Computed values

[r²SCAN] tetragonal Ba₂Pd₄Ge₃Bi in P-4m2, No. 115: Ge 4p PDOS per atom integrated over occupied states = 3.0, barycentre of the filled part of the Ge 4p band referenced to the Fermi energy = -2.83 eV, Bi 6s PDOS per atom integrated over occupied states = 1.8, barycentre of the filled part of the Bi 6s band referenced to the Fermi energy = -11.11 eV, Bi 6p PDOS per atom integrated over occupied states = 3.5, barycentre of the filled part of the Bi 6p band referenced to the Fermi energy = -2.99 eV
[r²SCAN] rhombohedral Al₄Y₃LaO₁₂ in R32, No. 155: La 5d PDOS per atom integrated over occupied states = 1.2, normalized first moment of the occupied La 5d projected density of states about the VBM = -2.70 eV, La 4f PDOS per atom integrated over occupied states = 0.2, normalized first moment of the occupied La 4f projected density of states about the VBM = -1.67 eV, Y 4d PDOS per atom integrated over occupied states = 1.2, normalized first moment of the occupied Y 4d projected density of states about the VBM = -2.62 eV
[r²SCAN] hexagonal Ni₃MnZr₂ in P6₃/mmc, No. 194: Zr 4d PDOS per atom integrated over occupied states = 3.2, barycentre of the filled part of the Zr 4d band referenced to the Fermi energy = -2.40 eV, Mn 3d PDOS per atom integrated over occupied states = 5.7, barycentre of the filled part of the Mn 3d band referenced to the Fermi energy = -2.70 eV, Ni 3d PDOS per atom integrated over occupied states = 8.8, barycentre of the filled part of the Ni 3d band referenced to the Fermi energy = -2.36 eV
[r²SCAN+rVV10] tetragonal InPb₂I₅ in I4/mcm, No. 140: Pb 6s PDOS per atom integrated over occupied states = 2.0, normalized first moment of the occupied Pb 6s projected density of states about the VBM = -7.19 eV, Pb 6p PDOS per atom integrated over occupied states = 1.6, In 5s PDOS per atom integrated over occupied states = 2.0, normalized first moment of the occupied In 5s projected density of states about the VBM = -2.48 eV, In 5p PDOS per atom integrated over occupied states = 0.9
[r²SCAN] orthorhombic PtPd₂Ti₂ in Cmcm, No. 63: Ti 3d PDOS per atom integrated over occupied states = 2.8, barycentre of the filled part of the Ti 3d band referenced to the Fermi energy = -2.42 eV, Pd 4d PDOS per atom integrated over occupied states = 9.2, barycentre of the filled part of the Pd 4d band referenced to the Fermi energy = -3.63 eV, Pt 5d PDOS per atom integrated over occupied states = 8.9, barycentre of the filled part of the Pt 5d band referenced to the Fermi energy = -4.07 eV
[r²SCAN+rVV10] C13H11CuNO4 in Cc: C 2p PDOS per atom integrated over occupied states = 2.7, normalized first moment of the occupied C 2p projected density of states about the VBM = -5.52 eV, O 2p PDOS per atom integrated over occupied states = 4.8, normalized first moment of the occupied O 2p projected density of states about the VBM = -4.31 eV
[r²SCAN+U] Ta2MoO6 in P42/mnm: Ta 5d PDOS per atom integrated over occupied states = 2.4, normalized first moment of the occupied Ta 5d projected density of states about the VBM = -6.30 eV, Mo 4d PDOS per atom integrated over occupied states = 4.4, normalized first moment of the occupied Mo 4d projected density of states about the VBM = -2.80 eV, O 2p PDOS per atom integrated over occupied states = 4.9, normalized first moment of the occupied O 2p projected density of states about the VBM = -5.26 eV
[r²SCAN] hexagonal Cr₃V₂Ge in P6₃/mmc, No. 194: V 3d PDOS per atom integrated over occupied states = 3.9, barycentre of the filled part of the V 3d band referenced to the Fermi energy = -1.66 eV, Cr 3d PDOS per atom integrated over occupied states = 5.2, barycentre of the filled part of the Cr 3d band referenced to the Fermi energy = -2.18 eV, Ge 4s PDOS per atom integrated over occupied states = 1.3, barycentre of the filled part of the Ge 4s band referenced to the Fermi energy = -10.07 eV
[r²SCAN] orthorhombic ZnHf₆C₄ in Cmcm, No. 63: Hf 5d PDOS per atom integrated over occupied states = 2.9, Zn 3d PDOS per atom integrated over occupied states = 9.9, barycentre of the filled part of the Zn 3d band referenced to the Fermi energy = -7.33 eV, C 2p PDOS per atom integrated over occupied states = 3.4, barycentre of the filled part of the C 2p band referenced to the Fermi energy = -3.16 eV
[r²SCAN] trigonal Ag₂NaCs₃F₉ in P-3m1, No. 164: Cs 5p PDOS per atom integrated over occupied states = 5.9, normalized first moment of the occupied Cs 5p projected density of states about the VBM = -5.55 eV, Ag 4d PDOS per atom integrated over occupied states = 9.1, normalized first moment of the occupied Ag 4d projected density of states about the VBM = -3.28 eV, F 2p PDOS per atom integrated over occupied states = 5.7, normalized first moment of the occupied F 2p projected density of states about the VBM = -2.60 eV
[r²SCAN] monoclinic Pt₂BaAs₂ in P2₁/m, No. 11: As 4p PDOS per atom integrated over occupied states = 3.7, barycentre of the filled part of the As 4p band referenced to the Fermi energy = -3.93 eV
[r²SCAN] orthorhombic VLiN₂ in Pna2₁, No. 33: V 3d PDOS per atom integrated over occupied states = 3.1, normalized first moment of the occupied V 3d projected density of states about the VBM = -3.06 eV, N 2p PDOS per atom integrated over occupied states = 4.2, normalized first moment of the occupied N 2p projected density of states about the VBM = -2.36 eV
[r²SCAN+U] orthorhombic UK₂Cl₅ in Pnma, No. 62: K 3p PDOS per atom integrated over occupied states = 6.0, normalized first moment of the occupied K 3p projected density of states about the VBM = -13.98 eV, U 6d PDOS per atom integrated over occupied states = 1.6, U 5f PDOS per atom integrated over occupied states = 3.2, normalized first moment of the occupied U 5f projected density of states about the VBM = -0.15 eV, Cl 3p PDOS per atom integrated over occupied states = 5.5
[r²SCAN] MgRu2Sn in Fm-3m: Ru 4d PDOS per atom integrated over occupied states = 7.8, barycentre of the filled part of the Ru 4d band referenced to the Fermi energy = -1.69 eV, Sn 5s PDOS per atom integrated over occupied states = 1.3, barycentre of the filled part of the Sn 5s band referenced to the Fermi energy = -8.19 eV, Sn 5p PDOS per atom integrated over occupied states = 2.8, barycentre of the filled part of the Sn 5p band referenced to the Fermi energy = -3.67 eV
[r²SCAN] orthorhombic Ni₃Rb₂S₄ in Fmmm, No. 69: Rb 4p PDOS per atom integrated over occupied states = 6.0, normalized first moment of the occupied Rb 4p projected density of states about the VBM = -11.56 eV, Ni 3d PDOS per atom integrated over occupied states = 8.7, normalized first moment of the occupied Ni 3d projected density of states about the VBM = -1.54 eV, S 3p PDOS per atom integrated over occupied states = 4.8, normalized first moment of the occupied S 3p projected density of states about the VBM = -3.69 eV
[r²SCAN] orthorhombic SnZn₅Ce₂ in Cmcm, No. 63: Sn 5s PDOS per atom integrated over occupied states = 1.4, barycentre of the filled part of the Sn 5s band referenced to the Fermi energy = -7.50 eV, Sn 5p PDOS per atom integrated over occupied states = 3.4, barycentre of the filled part of the Sn 5p band referenced to the Fermi energy = -2.11 eV
[r²SCAN+rVV10] Sr3Au2Zn2Sb4 in P-3m1: Au 5d PDOS per atom integrated over occupied states = 9.8, barycentre of the filled part of the Au 5d band referenced to the Fermi energy = -5.27 eV, Zn 3d PDOS per atom integrated over occupied states = 10, barycentre of the filled part of the Zn 3d band referenced to the Fermi energy = -7.86 eV, Sb 5s PDOS per atom integrated over occupied states = 1.8, barycentre of the filled part of the Sb 5s band referenced to the Fermi energy = -9.90 eV
[r²SCAN] rhombohedral Tl₆SeO₁₂ in R-3, No. 148: Tl 6s PDOS per atom integrated over occupied states = 0.8, barycentre of the filled part of the Tl 6s band referenced to the Fermi energy = -5.25 eV, Tl 6p PDOS per atom integrated over occupied states = 0.7, barycentre of the filled part of the Tl 6p band referenced to the Fermi energy = -3.12 eV, Se 4p PDOS per atom integrated over occupied states = 1.5, barycentre of the filled part of the Se 4p band referenced to the Fermi energy = -5.77 eV
[r²SCAN] hexagonal CrCa₃N₃ in P6₃/m, No. 176: Cr 3d PDOS per atom integrated over occupied states = 4.6, barycentre of the filled part of the Cr 3d band referenced to the Fermi energy = -4.15 eV, N 2p PDOS per atom integrated over occupied states = 4.4, barycentre of the filled part of the N 2p band referenced to the Fermi energy = -4.29 eV
[r²SCAN] orthorhombic AlZnFe₄ in Cmcm, No. 63: Fe 3d PDOS per atom integrated over occupied states = 6.8, barycentre of the filled part of the Fe 3d band referenced to the Fermi energy = -2.54 eV, Zn 3d PDOS per atom integrated over occupied states = 9.9, barycentre of the filled part of the Zn 3d band referenced to the Fermi energy = -7.63 eV, Al 3p PDOS per atom integrated over occupied states = 2.9, barycentre of the filled part of the Al 3p band referenced to the Fermi energy = -3.79 eV
[r²SCAN] monoclinic In₅Ni₁₁ in P2/m, No. 10: Ni 3d PDOS per atom integrated over occupied states = 8.9, barycentre of the filled part of the Ni 3d band referenced to the Fermi energy = -1.64 eV, In 5s PDOS per atom integrated over occupied states = 1.2, barycentre of the filled part of the In 5s band referenced to the Fermi energy = -6.59 eV, In 5p PDOS per atom integrated over occupied states = 2.4, barycentre of the filled part of the In 5p band referenced to the Fermi energy = -4.04 eV
[r²SCAN+rVV10] rhombohedral Sn₃AgSe₆ in R3, No. 146: Ag 4d PDOS per atom integrated over occupied states = 9.8, barycentre of the filled part of the Ag 4d band referenced to the Fermi energy = -3.77 eV, Sn 5s PDOS per atom integrated over occupied states = 1.4, barycentre of the filled part of the Sn 5s band referenced to the Fermi energy = -7.70 eV, Sn 5p PDOS per atom integrated over occupied states = 2.0, Se 4p PDOS per atom integrated over occupied states = 4.5
[r²SCAN] hexagonal In₃Rh₂La₃Ge in P-62m, No. 189: La 5d PDOS per atom integrated over occupied states = 2.1, barycentre of the filled part of the La 5d band referenced to the Fermi energy = -2.34 eV, La 4f PDOS per atom integrated over occupied states = 0.2, barycentre of the filled part of the La 4f band referenced to the Fermi energy = -1.56 eV, Rh 4d PDOS per atom integrated over occupied states = 8.4, barycentre of the filled part of the Rh 4d band referenced to the Fermi energy = -2.05 eV
[r²SCAN] tetragonal Mg₁₂Sc in I4/mmm, No. 139: Sc 3d PDOS per atom integrated over occupied states = 2.1, barycentre of the filled part of the Sc 3d band referenced to the Fermi energy = -0.84 eV
[r²SCAN] tetragonal ZnIrNiTi in I-4m2, No. 119: Ti 3d PDOS per atom integrated over occupied states = 3.0, barycentre of the filled part of the Ti 3d band referenced to the Fermi energy = -2.64 eV, Ni 3d PDOS per atom integrated over occupied states = 8.9, barycentre of the filled part of the Ni 3d band referenced to the Fermi energy = -2.12 eV, Ir 5d PDOS per atom integrated over occupied states = 8.2, barycentre of the filled part of the Ir 5d band referenced to the Fermi energy = -3.23 eV
[r²SCAN] YMg6Al in Amm2: Y 4d PDOS per atom integrated over occupied states = 2.9, barycentre of the filled part of the Y 4d band referenced to the Fermi energy = -1.43 eV, Al 3p PDOS per atom integrated over occupied states = 3.3, barycentre of the filled part of the Al 3p band referenced to the Fermi energy = -2.23 eV
[r²SCAN] Nb2Rh3Pt3 in Pmmm: Nb 4d PDOS per atom integrated over occupied states = 4.0, barycentre of the filled part of the Nb 4d band referenced to the Fermi energy = -3.75 eV, Rh 4d PDOS per atom integrated over occupied states = 8.2, barycentre of the filled part of the Rh 4d band referenced to the Fermi energy = -3.07 eV, Pt 5d PDOS per atom integrated over occupied states = 8.8, barycentre of the filled part of the Pt 5d band referenced to the Fermi energy = -4.18 eV
[r²SCAN] orthorhombic SnGa₅La₁₂ in Immm, No. 71: Ga 4p PDOS per atom integrated over occupied states = 2.1, barycentre of the filled part of the Ga 4p band referenced to the Fermi energy = -1.26 eV, Sn 5s PDOS per atom integrated over occupied states = 1.4, barycentre of the filled part of the Sn 5s band referenced to the Fermi energy = -6.97 eV, Sn 5p PDOS per atom integrated over occupied states = 3.2, barycentre of the filled part of the Sn 5p band referenced to the Fermi energy = -1.68 eV
[r²SCAN+rVV10] hexagonal NiLa₆As₂ in P-62m, No. 189: As 4s PDOS per atom integrated over occupied states = 1.5, barycentre of the filled part of the As 4s band referenced to the Fermi energy = -10.61 eV, As 4p PDOS per atom integrated over occupied states = 3.7, barycentre of the filled part of the As 4p band referenced to the Fermi energy = -2.78 eV
[r²SCAN+rVV10] trigonal Tl₂KCs₃H₆ in P-3m1, No. 164: Cs 5p PDOS per atom integrated over occupied states = 5.9, normalized first moment of the occupied Cs 5p projected density of states about the VBM = -8.98 eV, K 3p PDOS per atom integrated over occupied states = 6.0, normalized first moment of the occupied K 3p projected density of states about the VBM = -14.14 eV, Tl 6s PDOS per atom integrated over occupied states = 1.6, normalized first moment of the occupied Tl 6s projected density of states about the VBM = -4.89 eV
[r²SCAN] orthorhombic FeCoS₃ in Cmc2₁, No. 36: Co 3d PDOS per atom integrated over occupied states = 7.8, barycentre of the filled part of the Co 3d band referenced to the Fermi energy = -2.23 eV, Fe 3d PDOS per atom integrated over occupied states = 6.8, barycentre of the filled part of the Fe 3d band referenced to the Fermi energy = -1.83 eV, S 3p PDOS per atom integrated over occupied states = 4.4, barycentre of the filled part of the S 3p band referenced to the Fermi energy = -5.02 eV
[r²SCAN] orthorhombic Na₃NO₄ in Pbca, No. 61: N 2p PDOS per atom integrated over occupied states = 1.6, normalized first moment of the occupied N 2p projected density of states about the VBM = -7.23 eV, O 2p PDOS per atom integrated over occupied states = 4.8, normalized first moment of the occupied O 2p projected density of states about the VBM = -2.23 eV